C2InSiTi4 in P-6m2 by DFT-LDA -> ΔH_f -0.8 eV per atom